Computed values

Compound & Space group & System & Method & Remark & Result \\
\hline
MnFe2Co8Ni & Cmm2 & -1.2% biaxial strain in the (001) plane & SevenNet-l3i5 (machine-learned potential) & - & energy relative to the unstrained cell 1.204 meV/atom; mean in-plane stress, positive in tension -1.480 GPa \\
orthorhombic gadolinium scandium oxide & - & under biaxial strain of -1% in the (001) plane & rigid-ion Morse (force field) & - & energy relative to the unstrained cell 2.376 meV/atom; mean in-plane stress, positive in tension -3.050 GPa \\
PbBrI & P3m1 & +1.6% biaxial strain in the (0001) plane, other dimensions held & rev-vdW-DF2 & - & energy relative to the unstrained cell 2.153 meV/atom; mean in-plane stress, positive in tension 0.579 GPa \\
Ti2CoCu & P4/mmm & -1% uniaxial strain along [100] & EAM (force field) & - & energy relative to the unstrained cell 0.177 meV/atom; uniaxial stress, positive in tension -0.367 GPa \\
W2AuAl5 & P4/mmm, tetragonal & under biaxial strain of +0.5% in the (001) plane & PET-MAD-S 1.6 (machine-learned potential) & - & energy relative to the unstrained cell 1.035 meV/atom; mean in-plane stress, positive in tension 2.095 GPa \\
Co2PtAl & Pmmm & +0.8% biaxial strain in the (100) plane & MACE-MPA-0 (machine-learned potential) & - & energy relative to the unstrained cell 2.085 meV/atom; mean in-plane stress, positive in tension 3.239 GPa \\
FeNi5O6 & C2/m & +1% biaxial strain in the (001) plane & SevenNet-0 (machine-learned potential) & not the ground state & energy relative to the unstrained cell 1.434 meV/atom; mean in-plane stress, positive in tension 2.386 GPa \\
ZrNbN2 & P4/mmm, tetragonal & under biaxial strain of +3.6% in the (001) plane & MACE-MPA-0 (machine-learned potential) & - & energy relative to the unstrained cell 46.04 meV/atom; mean in-plane stress, positive in tension 15.81 GPa \\
TaCuS2 & P63mc, hexagonal & under biaxial strain of -3% in the (0001) plane & PET-OMAD-S (machine-learned potential) & - & energy relative to the unstrained cell 17.20 meV/atom; mean in-plane stress, positive in tension -5.869 GPa \\
Li2ZrMoO4 & P-6m2 & +3% biaxial strain in the (0001) plane, other dimensions held & MACE-MPA-0 (machine-learned potential) & - & energy relative to the unstrained cell 21.66 meV/atom; mean in-plane stress, positive in tension 10.61 GPa \\
MgZnTe2 & R3m, rhombohedral & -0.5% [11-20] uniaxial strain & DFT-PBEsol & - & energy relative to the unstrained cell 0.123 meV/atom; uniaxial stress, positive in tension -0.238 GPa \\
Mn2SSe & R-3m, rhombohedral & under biaxial strain of +1.2% in the (11-20) plane & MACE-MPA-0 (machine-learned potential) & not the ground state & energy relative to the unstrained cell 1.702 meV/atom; mean in-plane stress, positive in tension 1.210 GPa \\
GeSe & - & sheet, -1.6% uniaxial strain in its plane, at right angles to a shortest lattice vector & PET-OMAD-S (machine-learned potential) & - & energy relative to the unstrained cell 1.451 meV/atom; uniaxial stress, positive in tension -0.534 N/m \\
WMo & P2/m & +3% biaxial strain in the (001) plane & EAM (force field) & - & energy relative to the unstrained cell 42.61 meV/atom; mean in-plane stress, positive in tension 13.86 GPa \\
W4Se7Te & P3m1, trigonal & under biaxial strain of +2% in the (0001) plane & PBE+D3(BJ) & - & energy relative to the unstrained cell 10.75 meV/atom; mean in-plane stress, positive in tension 4.148 GPa \\
ZrSi3O8 & Fmm2, orthorhombic & under biaxial strain of +3% in the (100) plane & CHGNet 0.3.0 (machine-learned potential) & - & energy relative to the unstrained cell 14.25 meV/atom; mean in-plane stress, positive in tension 3.645 GPa \\